First-principles data

1. reaction RuO4(g) + 1/3 (CH3)3CNH2(g) → Ru(s) + 4/3 CO2(g) + 1/3 NH3(g) + 4/3 H2O(g): ωB97M-V with measured sublimation enthalpies (remark: this method missed its lab check) reaction enthalpy at 298 K -8.13 eV
2. reaction MoCp(CO)2(NO)(g) + 3/4 chd(g) → Mo(s) + 3/4 C6H6(g) + CpH(g) + 3/2 CO2(g) + 1/2 HCN(g) + 1/4 N2(g), chd: 1,3-cyclohexadiene: ωB97M-V with measured sublimation enthalpies (remark: this method missed its lab check) reaction enthalpy at 298 K -2.72 eV